{"compound": "non-crystalline In-Zn oxide of metal composition In:Zn = 2:1", "system": "Zn atom (bonded to 4 O; 2.60 Å from the defect) at interstitial H (charge -1; as a hydroxyl; nearest metals In at 2.5 Å, Zn at 2.6 Å, In at 2.7 Å, In at 2.9 Å and In at 2.9 Å)", "method": "HSE06 on r2SCAN geometries", "remark": "such values missed their lab check; a learned potential made the glass; it may ionize in a larger cell; metals trap two of the electrons, and in HSE06 such forms are almost never as stable as charge +1; includes a lasting rearrangement of the glass", "quadrupole coupling C_Q of ⁶⁷Zn [MHz]": 24.8}
{"compound": "non-crystalline In-Zn oxide of metal composition In:Zn = 1:3", "system": "Zn atom (bonded to 5 O at 2.04 to 2.17 Å), defect-free quenched configuration #3", "method": "r2SCAN with semicore states", "remark": "such values missed their lab check; a learned potential made the glass", "quadrupole coupling C_Q of ⁶⁷Zn [MHz]": 17.4}